Computed values

DFT (PBEsol) run on magnesium orthosilicate (Mg2SiO4) (space group I-42d), external pressure of 3 GPa finished: lowest optical phonon at the zone centre (negative if imaginary) = 148.8 cm⁻¹, mean electronic relative permittivity = 2.864, long-wavelength refractive index (mean over directions) = 1.692, birefringence (extraordinary less ordinary index) = -0.020 [measured: Mg2SiO4 (forsterite, Pnma) at ambient pressure: refractive index 1.63 (at 589 nm, single listed value), size of the birefringence 0.035 (at 589 nm)]
r²SCAN+D3(BJ) run on CN6O (space group Pnma) finished: lowest optical phonon at the zone centre (negative if imaginary) = 25.50 cm⁻¹